With MACE-MPA-0 (machine-learned potential), we obtain for AlGa₂In₃N₆ [P31m] (+3% [0001] uniaxial strain) a volume per atom of 13.8 Å³ per atom. Calculations on LiNZn [P-43m] with LDA (remark: doubtful) yield an average ε∞ of 6.577.